Simulation summary

With HSE, we obtain for NbW7 (P4/mmm) a DOS near EF (about ±0.2 eV) of 0.305 states/eV per atom.

Calculations on TaWIr6 (P-6m2) with OFR2 yield a DOS near EF (about ±0.2 eV) of 0.469 states/eV per atom.